Calculated properties

At the HSE06 (relaxed in HSE06) level, the F_O defect in amorphous InGaZnO4 (O site, first coordination shell in the undefected structure: 2 Ga (1.84, 1.88 Å) + 1 Zn (2.03 Å)) (remark: a learned potential made the glass; not checked against measurements; one site in one model; one of its charges may have a lower form; includes a lasting rearrangement of the glass) shows an E_c − ε(+/-) of -1.18 eV. At the r2SCAN+rVV10 level, Cl on N's site beside Cl on N's site in free-standing monolayer h-BN (remark: the conduction band edge is a weakly bound state; such values missed their lab check) shows an E_c − ε(+/0) of 5.69 eV.